Computed values

Compound  Space group  Method  Remark  Volume [Å3/atom]
rhombohedral Ag6 Bi1 P1 S6  R3  PBEsol+D3(BJ)  -  19
cubic In1 Ni1 Pt1 Ru1  F-43m  SOGGA  -  15
trigonal Au2 Ca1 In2 Sr1  P-3m1  OFR2  -  25
hexagonal Ga4 Rh2 Zr3  P-6  PBEsol  -  17
CuAgSn6  R-3  PBEsol  -  24
cubic Cu3 Ti1  Pm-3m  HSE06  doubtful  14
orthorhombic Ba2 Ca1 O1 P2 Sr1  Cmcm  SevenNet-0 (machine-learned potential)  -  27
monoclinic Ag3 Al2 Ni1  C2/m  PBEsol  -  15